DFT results

r2SCAN meta-GGA predicts that La3LiGeS7 (P63) has an electron density-of-states effective mass of 1.6 mₑ, an effective conduction band density of states (300 K) of 5.2e+19 per cm³, a splitting between the lowest and second-lowest conduction bands of 0.25 eV, a hole eff. mass of 0.83 mₑ, a density of states effective mass of holes of 1.0 mₑ and an effective density of states at the valence band edge at 300 K of 2.6e+19 per cm³.
r2SCAN+rVV10 predicts that Cs4OBrF (P21/m) has an electron density-of-states effective mass of 0.44 mₑ, an effective conduction band density of states (300 K) of 7.4e+18 per cm³, a splitting between the lowest and second-lowest conduction bands of 1.22 eV, a hole eff. mass of 14 mₑ, a density of states effective mass of holes of 18 mₑ and an effective density of states at the valence band edge at 300 K of 1.9e+21 per cm³.
r2SCAN meta-GGA gives Li2HgPdF8 (Cmmm) an electron density-of-states effective mass of 23 mₑ, an effective conduction band density of states (300 K) of 2.7e+21 per cm³, a splitting between the lowest and second-lowest conduction bands of 0.02 eV, a hole eff. mass of 2.2 mₑ, a density of states effective mass of holes of 4.2 mₑ and an effective density of states at the valence band edge at 300 K of 2.2e+20 per cm³.
r2SCAN meta-GGA predicts that ordered Li2Se0.5S0.5 (I41/amd) has an electron density-of-states effective mass of 0.70 mₑ, an effective conduction band density of states (300 K) of 1.5e+19 per cm³, a splitting between the lowest and second-lowest conduction bands of 0.00 eV, a hole eff. mass of 1.2 mₑ, a density of states effective mass of holes of 2.5 mₑ and an effective density of states at the valence band edge at 300 K of 1e+20 per cm³.
r2SCAN+rVV10 gives AuLaBaTe3 (Cmcm) an electron density-of-states effective mass of 1.1 mₑ, an effective conduction band density of states (300 K) of 3e+19 per cm³, a splitting between the lowest and second-lowest conduction bands of 0.07 eV, a hole eff. mass of 0.47 mₑ, a density of states effective mass of holes of 0.53 mₑ and an effective density of states at the valence band edge at 300 K of 9.8e+18 per cm³.
r2SCAN meta-GGA gives Zr3PbCs2O8 (R3m) an electron density-of-states effective mass of 0.71 mₑ, an effective conduction band density of states (300 K) of 1.5e+19 per cm³, a splitting between the lowest and second-lowest conduction bands of 0.24 eV, a hole eff. mass of 4.2 mₑ, a density of states effective mass of holes of 7.4 mₑ and an effective density of states at the valence band edge at 300 K of 5.1e+20 per cm³.
r2SCAN+rVV10 predicts that InAgRbBr6 (C2) has an electron density-of-states effective mass of 6.6 mₑ, an effective conduction band density of states (300 K) of 4.2e+20 per cm³, an energy difference from the first conduction band to the next with the same spin of 2.25 eV, a hole eff. mass of 18 mₑ, a density of states effective mass of holes of 12 mₑ and an effective density of states at the valence band edge at 300 K of 1e+21 per cm³.
r2SCAN+rVV10 gives RuBrCl6 (C2/c) an electron density-of-states effective mass of 22 mₑ, an effective conduction band density of states (300 K) of 2.6e+21 per cm³, an energy difference from the first conduction band to the next with the same spin of 0.00 eV, a hole eff. mass of 6.1 mₑ, a density of states effective mass of holes of 6.8 mₑ and an effective density of states at the valence band edge at 300 K of 4.4e+20 per cm³.
r2SCAN meta-GGA predicts that CsNaPuF6 (P-31c) has an electron density-of-states effective mass of 23 mₑ, an effective conduction band density of states (300 K) of 2.8e+21 per cm³, an energy difference from the first conduction band to the next with the same spin of 0.00 eV, an energy distance to the bottom of the conduction band of opposite spin of 0.94 eV, a density of states effective mass of holes of 26 mₑ and an effective density of states at the valence band edge at 300 K of 3.4e+21 per cm³.
r2SCAN meta-GGA gives Dy2EuS4 (Pnma) an electron density-of-states effective mass of 0.76 mₑ, an effective conduction band density of states (300 K) of 1.7e+19 per cm³, an energy difference from the first conduction band to the next with the same spin of 0.25 eV, a density of states effective mass of holes of 42 mₑ, an effective density of states at the valence band edge at 300 K of 6.8e+21 per cm³ and a separation of the two highest valence bands in the VBM spin channel of 0.00 eV.
r2SCAN+rVV10 predicts that Ni3K2Te4 (Fmmm) has an electron density-of-states effective mass of 0.98 mₑ, an effective conduction band density of states (300 K) of 2.4e+19 per cm³, a splitting between the lowest and second-lowest conduction bands of 0.86 eV, a hole eff. mass of 0.72 mₑ, a density of states effective mass of holes of 1.3 mₑ and an effective density of states at the valence band edge at 300 K of 3.9e+19 per cm³.
r2SCAN meta-GGA predicts that Nd3Si2S8Br (C2/c) has an electron density-of-states effective mass of 2.7 mₑ, an effective conduction band density of states (300 K) of 1.1e+20 per cm³, a splitting between the lowest and second-lowest conduction bands of 0.00 eV, a hole eff. mass of 2.2 mₑ, a density of states effective mass of holes of 3.8 mₑ and an effective density of states at the valence band edge at 300 K of 1.8e+20 per cm³.
r2SCAN+rVV10 gives AcLiOI2 (P4/nmm) an electron density-of-states effective mass of 1.1 mₑ, an effective conduction band density of states (300 K) of 2.7e+19 per cm³, a splitting between the lowest and second-lowest conduction bands of 0.35 eV, a hole eff. mass of 1.4 mₑ, a density of states effective mass of holes of 6.9 mₑ and an effective density of states at the valence band edge at 300 K of 4.6e+20 per cm³.
r2SCAN+U gives In2USnBr8 (P-1) an electron density-of-states effective mass of 10 mₑ, an effective conduction band density of states (300 K) of 8.1e+20 per cm³, an energy difference from the first conduction band to the next with the same spin of 0.09 eV, an energy distance to the bottom of the conduction band of opposite spin of 0.98 eV, a hole eff. mass of 2.3 mₑ and a density of states effective mass of holes of 3.0 mₑ.
r2SCAN+rVV10 predicts that C12H24B2F8GdNa5O21 (R32) has an electron density-of-states effective mass of 15 mₑ, an effective conduction band density of states (300 K) of 1.4e+21 per cm³, an energy difference from the first conduction band to the next with the same spin of 0.08 eV, an energy distance to the bottom of the conduction band of opposite spin of 0.48 eV, a hole eff. mass of 32 mₑ and a density of states effective mass of holes of 16 mₑ.
r2SCAN+U predicts that MnP4O12 (P21) has an electron density-of-states effective mass of 6.7 mₑ, an effective conduction band density of states (300 K) of 4.4e+20 per cm³, an energy difference from the first conduction band to the next with the same spin of 0.00 eV, an energy distance to the bottom of the conduction band of opposite spin of 0.94 eV, a hole eff. mass of 29 mₑ and a density of states effective mass of holes of 12 mₑ.
r2SCAN meta-GGA predicts that SrIn2S4 (Cmcm) has an electron density-of-states effective mass of 0.74 mₑ, an effective conduction band density of states (300 K) of 1.6e+19 per cm³, a splitting between the lowest and second-lowest conduction bands of 1.64 eV, a hole eff. mass of 1.6 mₑ, a density of states effective mass of holes of 2.7 mₑ and an effective density of states at the valence band edge at 300 K of 1.1e+20 per cm³.
r2SCAN+U+rVV10 predicts that C3H9Cl3MnN2O2 (Pca21) has an electron density-of-states effective mass of 8.9 mₑ, an effective conduction band density of states (300 K) of 6.7e+20 per cm³, an energy difference from the first conduction band to the next with the same spin of 0.00 eV, a density of states effective mass of holes of 16 mₑ, an effective density of states at the valence band edge at 300 K of 1.6e+21 per cm³ and a separation of the two highest valence bands in the VBM spin channel of 0.00 eV.
r2SCAN+U predicts that BaCo2P4O14 (P-1) has an electron density-of-states effective mass of 18 mₑ, an effective conduction band density of states (300 K) of 1.8e+21 per cm³, an energy difference from the first conduction band to the next with the same spin of 0.02 eV, a hole eff. mass of 8.3 mₑ, a density of states effective mass of holes of 9.1 mₑ and an effective density of states at the valence band edge at 300 K of 6.9e+20 per cm³.
r2SCAN meta-GGA gives WBa3O6 (P21/c) an electron density-of-states effective mass of 0.90 mₑ, an effective conduction band density of states (300 K) of 2.1e+19 per cm³, a splitting between the lowest and second-lowest conduction bands of 0.00 eV, a hole eff. mass of 5.2 mₑ, a density of states effective mass of holes of 10 mₑ and an effective density of states at the valence band edge at 300 K of 8.3e+20 per cm³.
r2SCAN+U gives LiBaCeO3 (Cmcm) an electron density-of-states effective mass of 0.64 mₑ, an effective conduction band density of states (300 K) of 1.3e+19 per cm³, an energy difference from the first conduction band to the next with the same spin of 0.75 eV, a density of states effective mass of holes of 28 mₑ, an effective density of states at the valence band edge at 300 K of 3.8e+21 per cm³ and a separation of the two highest valence bands in the VBM spin channel of 0.00 eV.
r2SCAN meta-GGA predicts that NASICON-type LiZr2P3O12 (R-3c) has an electron density-of-states effective mass of 4.6 mₑ, an effective conduction band density of states (300 K) of 2.5e+20 per cm³, a splitting between the lowest and second-lowest conduction bands of 0.06 eV, a hole eff. mass of 2.3 mₑ, a density of states effective mass of holes of 2.8 mₑ and an effective density of states at the valence band edge at 300 K of 1.2e+20 per cm³.
r2SCAN+rVV10 gives C14H15ClN2O2S (P-1) an electron density-of-states effective mass of 5.6 mₑ, an effective conduction band density of states (300 K) of 3.3e+20 per cm³, a splitting between the lowest and second-lowest conduction bands of 0.04 eV, a hole eff. mass of 13 mₑ, a density of states effective mass of holes of 7.4 mₑ and an effective density of states at the valence band edge at 300 K of 5e+20 per cm³.
r2SCAN meta-GGA gives Fe2KS2 (I4/mmm) an electron density-of-states effective mass of 5.2 mₑ, an effective conduction band density of states (300 K) of 3e+20 per cm³, an energy difference from the first conduction band to the next with the same spin of 0.13 eV, a hole eff. mass of 1.5 mₑ, a density of states effective mass of holes of 4.4 mₑ and an effective density of states at the valence band edge at 300 K of 2.3e+20 per cm³.